{"formula": "thermal ALD of CuAl2 on Al-terminated θ-CuAl2(001) from [CuCl]3, then Al(C2H5)3", "case": "doses: 10 Pa for 2 s then 100 Pa for 10 s, with 5 s purges", "xc": "a mean-field microkinetic model on rev-vdW-DF2 (worse than guessing on published processes)", "remark": "this model missed its lab check; growth may be false or begin too cold, as the functionals may put it too far downhill; growth from the precursor alone may be false; saturation is unsure, as dense layers rebuild the surface; self-limited growth, off the film's composition, with solid C favoured; the amount may depend on the film's assumed reach; not yet steady", "net growth per cycle (GPC) of Al at 200 °C [atoms/nm²]": 24}